First-principles data

* Ca3Mg6Ge2Si3 (P63/m): r²SCAN bulk modulus 56 GPa